DFT results

## α-cristobalite SiO2(101) with surface densities of 2.4 × 10^14 cm⁻² OSiMe3 and 2.4 × 10^14 cm⁻² OH, etch step (*O)Si(CH3)3 + HF(g) → (*O)SiF(CH3)2 + CH4(g) (HF replacing CH3), 1.63 nm² cell
transition-state theory on HSE06-D3(BJ)//r2SCAN+rVV10 results
remark: r2SCAN+rVV10 missed its lab check on barriers
log10 of the rate of crossing the barrier in s⁻¹ (from the gas at 1 Torr, per free site, 25 °C): -20.5
log10 of the rate of crossing the barrier in s⁻¹ (from the gas at 1 Torr, per free site, 250 °C): -10.7
log10 of the rate of crossing the barrier in s⁻¹ (from the gas at 1 Torr, per free site, 600 °C): -5.4
log10 of the rate constant of crossing the barrier in s⁻¹ (from the adsorbed state, 25 °C): -15.8
log10 of the rate constant of crossing the barrier in s⁻¹ (from the adsorbed state, 250 °C): -3.9
log10 of the rate constant of crossing the barrier in s⁻¹ (from the adsorbed state, 600 °C): 2.3

## Si(111) with a full layer of H, one on each top Si atom, etch step (*Si)3SiH + Cl2(g) → (*Si)3SiCl + HCl(g) (Cl2 replacing H), 1.15 nm² cell
transition-state theory on rev-vdW-DF2//r2SCAN+rVV10 results
remark: r2SCAN+rVV10 missed its lab check on barriers; a lower path may exist
log10 of the rate of crossing the barrier in s⁻¹ (from the gas at 1 Torr, per free site, 25 °C): 1.3
log10 of the rate of crossing the barrier in s⁻¹ (from the gas at 1 Torr, per free site, 250 °C): 2.0
log10 of the rate of crossing the barrier in s⁻¹ (from the gas at 1 Torr, per free site, 600 °C): 2.6
log10 of the rate constant of crossing the barrier in s⁻¹ (from the adsorbed state, 25 °C): 7.3
log10 of the rate constant of crossing the barrier in s⁻¹ (from the adsorbed state, 250 °C): 9.6
log10 of the rate constant of crossing the barrier in s⁻¹ (from the adsorbed state, 600 °C): 10.9